First-principles data

InSb₃Te₆ (Cm), two-dimensional structure, layer count 1 / PBE+D3(BJ) / formation enthalpy: -0.06 eV atom⁻¹
Ta2WPtSiGe3 (Pm) / DFT (PBE) / formation enthalpy: -0.01 eV atom⁻¹
WMoSi4 (P4/mmm) / DFT (PBE) / formation enthalpy: -0.41 eV atom⁻¹
Mg₃Zn₂CdS₃Se₃ (P31m) / SevenNet-0 (machine-learned potential) / formation enthalpy: -1.03 eV atom⁻¹
Ca₂P (R3̄m) / DFT (r2SCAN) (remark: doubtful: it includes the strain energy of another functional's geometry) / formation enthalpy: -0.99 eV atom⁻¹
In4Se3S (Cm), sheet, 1 layer / r2SCAN+D3(BJ) / formation enthalpy: -0.63 eV atom⁻¹
Fe3NiSbAs7 (Pm) / AM05 (remark: doubtful: it includes the strain energy of another functional's geometry) / formation enthalpy: -0.27 eV atom⁻¹
ZrNbMo₄S₁₂ (Cm) / PBE+D3(BJ) / formation enthalpy: -1.07 eV atom⁻¹